DFT results

Crystal, Case, Functional, Mean Bader charge of Lu [e], Mean Bader charge of Zr [e], Mean Bader charge of O [e]
charge-compensated Lu-doped tetragonal ZrO₂ (P42/nmc) with Lu on 6.25% of cation sites and vacancies on 1.56% of O sites, "0 GPa, Zr₃₀Lu₂O₆₃ quasirandom supercell, single configuration", r2SCAN+rVV10, 2.24, 2.69, -1.35